Simulation summary

1. hexagonal Sn3Ag2Ba in P6/mmm: SevenNet-l3i5 (machine-learned potential) G_VRH 7.89 GPa, Hill-averaged Young's modulus 22.46 GPa, elastic tensor component C11 57.94 GPa, elastic tensor component C12 42.88 GPa, elastic tensor component C13 39.53 GPa, elastic tensor component C33 79.49 GPa
2. PbTe in Cmcm: GFN1-xTB (tight binding) G_VRH 40.07 GPa, Hill-averaged Young's modulus 105.0 GPa, ΔE relative to the NiAs-type structure 3.77 meV/atom, Voigt-Reuss-Hill Poisson ratio ν_VRH 0.311, longitudinal wave velocity of the polycrystalline aggregate 3.979 km s⁻¹, transverse acoustic velocity v_T in polycrystalline form 2.085 km s⁻¹ [observed: PbTe (Fm-3m): Poisson's ratio = 0.26, longitudinal speed of sound = 2807 m/s; PbTe (NaCl type, Fm-3m): transverse speed of sound = 1600 m/s, or 1.6 km/s; PbTe (cubic, Fm-3m): shear modulus = 22 GPa (polycrystal, 293 K); PbTe (rock salt, Fm-3m): Young's modulus = 54.1 GPa (ultrasonic sound velocity)]
3. trigonal FeCaRbCsH6 in P3m1: DFT (PBEsol) G_VRH 10.19 GPa, Hill-averaged Young's modulus 25.20 GPa, elastic tensor component C11 26.91 GPa, elastic tensor component C12 9.27 GPa, elastic tensor component C13 1.02 GPa
4. cubic GaZn3Ni4Mn4Nb4 in P-43m: MACE-MPA-0 (machine-learned potential) G_VRH 47.15 GPa, Hill-averaged Young's modulus 128.2 GPa, elastic tensor component C11 175.0 GPa, elastic tensor component C12 140.9 GPa, elastic tensor component C44 90.39 GPa, Voigt-Reuss-Hill Poisson ratio ν_VRH 0.360
5. orthorhombic Al5GaNi6 in Cmmm: SevenNet-0 (machine-learned potential) G_VRH 32.42 GPa, Hill-averaged Young's modulus 91.43 GPa, Voigt-Reuss-Hill Poisson ratio ν_VRH 0.410, longitudinal wave velocity of the polycrystalline aggregate 5.777 km s⁻¹, transverse acoustic velocity v_T in polycrystalline form 2.253 km s⁻¹, θ_D from the mean sound velocity 331.6 K
6. tetragonal Fe2SmC2 in I4/mmm: PET-OMat-S (machine-learned potential) G_VRH 83.97 GPa, Hill-averaged Young's modulus 213.8 GPa, elastic tensor component C11 302.6 GPa, elastic tensor component C12 67.62 GPa, elastic tensor component C13 110.8 GPa, elastic tensor component C33 231.2 GPa
7. rhombohedral HfIn2MgO6 in R-3: SevenNet-l3i5 (machine-learned potential) (remark: doubtful: the cells may differ in a second way, such as a distortion that only some of them made, so their differences needn't come from the stated change) G_VRH 65.16 GPa, Hill-averaged Young's modulus 167.0 GPa, elastic tensor component C11 238.8 GPa, elastic tensor component C12 104.7 GPa, elastic tensor component C13 70.43 GPa, elastic tensor component C33 192.3 GPa
8. Cs4MgCdGe2 in C2/m: DFT (PBEsol) G_VRH 5.75 GPa, Hill-averaged Young's modulus 15.06 GPa, Voigt-Reuss-Hill Poisson ratio ν_VRH 0.310, longitudinal wave velocity of the polycrystalline aggregate 2.221 km s⁻¹, transverse acoustic velocity v_T in polycrystalline form 1.165 km s⁻¹